Calculated properties

GFN1-xTB (tight binding) gives NiAs-type BeTe a cell volume per atom of 17.8 Å³/atom.
PET-OMat-S (machine-learned potential) gives Fe4RbCsAs4 (Cmmm, #65) a cell volume per atom of 21.8 Å³/atom.
PBEsol predicts that Sn6NiCo2 (P-3m1, #164) has a cell volume per atom of 19.2 Å³/atom.
PBE gives Ni5Hf (F-43m, #216) (-1.5% uniaxial strain along [110]) a cell volume per atom of 12.3 Å³/atom.
PET-OMAD-S (machine-learned potential) gives Zr4O7Te (Pmm2, #25) (+2.4% uniaxial strain along [010]) a cell volume per atom of 14.2 Å³/atom.
MACE-MPA-0 (machine-learned potential) predicts that rock-salt InSe has a cell volume per atom of 26.5 Å³/atom.
r2SCAN+D3(BJ)-ATM gives InOBr (Fddd, #70) a cell volume per atom of 17.8 Å³/atom.
PBE gives Al3PAsSb (P3m1, #156) a cell volume per atom of 24.7 Å³/atom.
Stillinger-Weber (force field) gives Zn3STe2 (Cm, #8) (-3% biaxial strain in the (010) plane) a cell volume per atom of 24.7 Å³/atom.
r²SCAN predicts that Li2Mg (Fd-3m, #227) (-1% biaxial strain in the (001) plane) has a cell volume per atom of 19.8 Å³/atom.
PBE+U predicts that Co2Ba3O5 (Immm, #71) has a cell volume per atom of 16.9 Å³/atom.
LDA gives ordered PbS0.8Te0.2 (I4/m, #87) a cell volume per atom of 26.1 Å³/atom.
vdW-DF-cx predicts that VScI6 (P-31m, #162) has a cell volume per atom of 35.6 Å³/atom.
PBE+U gives VRbAs2O8 (R-3, #148) a cell volume per atom of 16.6 Å³/atom.
PET-OMAD-S+D3(BJ) (machine-learned potential) gives InCuCl4 (P2/m, #10) a cell volume per atom of 21.1 Å³/atom.
MACE-MPA-0 (machine-learned potential) gives ScGaLu2O6 (P-6m2, #187) a cell volume per atom of 12.7 Å³/atom.